First-principles data

crystal; space group; system; functional; remark; result
tetragonal Ta-Mn-Rh compound TaMnRh2; P4/mmm, #123; -; HSE06; doubtful: it relaxed to a cell whose proportions differ from the given one's by over 8%; bulk modulus 219 GPa
Cd2HgSeTe2; Cm; +3.38% shear strain between [001] and [010]; Stillinger-Weber (force field); -; lowest optical phonon at the zone centre (negative if imaginary) 55.76 cm⁻¹